{"formula": "TlYbS2", "sg": "P63/mmc", "xc": "MACE-MPA-0 (machine-learned potential)", "remark": "doubtful: it relaxed to a cell whose proportions differ from the given one's by over 8%; without LO-TO splitting", "highest zone-center phonon [cm⁻¹]": 232}
{"formula": "orthorhombic Sn2 U1", "sg": "Cmmm, no. 65", "xc": "HSE06", "remark": "doubtful: it includes the strain energy of another functional's geometry", "formation energy [eV per atom]": -0.45}
{"formula": "orthorhombic Au2 Ga1 Mg2", "sg": "Immm, no. 71", "xc": "r2SCAN+D4", "remark": "doubtful: it includes the strain energy of another functional's geometry", "formation energy [eV per atom]": -0.45}
{"formula": "cubic Li1 Os1 Sn1 V1", "sg": "F-43m, no. 216", "case": "with the lattice vectors of LiNbOsSn", "xc": "r²SCAN", "theoretical band gap [eV]": 0.43}
{"formula": "hexagonal As1 C2 V4 Zn1", "sg": "P-6m2, no. 187", "xc": "HSE12s", "volume [Å³ per atom]": 11.6}
{"formula": "rhombohedral Cu1 Lu5 S2 Se6", "sg": "R3m, no. 160", "xc": "PBEsol", "electron effective mass [electron masses]": 0.43}
{"formula": "orthorhombic Cr1 Hf2 N4 Ti1", "sg": "Pmm2, no. 25", "xc": "LDA", "magnetic moment [μB per atom]": 0.23}
{"formula": "Nb2Cu", "sg": "P63/mmc", "xc": "HSE06", "theoretical band gap [eV]": 0.00}
{"formula": "tetragonal N1 O1 V1 Y1", "sg": "P4/mmm, no. 123", "xc": "PBEsol", "remark": "doubtful: the gap is so narrow that the bands may be inverted", "electron effective mass [electron masses]": 1.03}
{"formula": "tetragonal Al3 La1 Mg4", "sg": "P4/mmm, no. 123", "xc": "PBEsol", "density of states within about 0.2 eV of the Fermi level [states/eV per atom]": 0.390, "shear modulus (Hill average) [GPa]": 28.43, "Young's modulus (Hill average) [GPa]": 71.56, "elastic constant C11 [GPa]": 77.36, "elastic constant C12 [GPa]": 37.81, "elastic constant C13 [GPa]": 32.65}
{"formula": "tetragonal Au1 Sc4 Zr1", "sg": "P4/mmm, no. 123", "xc": "PET-OMat-S (machine-learned potential)", "formation energy [eV per atom]": -0.24}
{"formula": "orthorhombic Al1 Y1 Zn2", "sg": "Cmcm, no. 63", "xc": "PET-OMAD-S (machine-learned potential)", "remark": "without LO-TO splitting", "highest zone-center phonon [cm⁻¹]": 293}